Computed values

According to a learned potential, on a structure that the potential relaxed and DFT didn't, TbNi2Si6 [Cmcm, no. 63] has a V_MLIP (MLIP-relaxed geometry, not DFT-relaxed) of 15.19 A^3/atom, a formation energy from a machine-learning potential on its own relaxed structure without DFT relaxation of -0.398 eV per atom and an energy relative to competing phases from a machine-learning potential, on a geometry optimized with the potential but not with DFT of 93 meV atom⁻¹.
At the HSE level, AgC4N3 [Ima2, no. 46] shows a calculated minimum direct energy gap of 4.74 eV.
Experimentally, CoP3 (Im-3) has a density of 4.407 g/cm³ (x-ray). At the HSE level, CoP3 [Im-3] shows a density ρ of 4.50 g/cm3.
According to DD-RSH-CAM with spin-orbit coupling, chalcopyrite ZnSiAs2 [I-42d] has a calculated bandgap difference (lowest direct − fundamental, DD-RSH-CAM) of 0.00 eV.